Computed values

Formula  System  Functional  Remark  Distance between the center of mass and the sheet midplane [angstrom]  in-plane separation between the molecular center of mass (COM) and the center of the defect [angstrom]  Bader charge of the molecule's atoms together [e]  Minimum H(molecule)–C(membrane) separation [angstrom]  Minimum F(molecule)–C(membrane) separation [angstrom]  F-H distance between the molecule's formerly bonded atoms [Å]
one HF molecule on free-standing graphene with a hexavacancy formed by removing one six-membered ring  dissociative adsorption, chemisorbed  r2SCAN+rVV10  one such state, which may not be the lowest  0.32  1.54  -0.56  1.07  1.35  1.916